Simulation summary

When BiPd2O4 (P-1, triclinic) is calculated with r2SCAN, with independent particles, the film's extinction coefficient k at 193 nm is 1.88, the film's refractive index n at 193 nm is 1.71 and the thickness for an optical density of 3 at 193 nm is 57 nm.

We ran r2SCAN+rVV10 on palladium ditelluride (P-3m1, trigonal) and found that its shear modulus is 27 GPa and its Young's modulus is 70 GPa.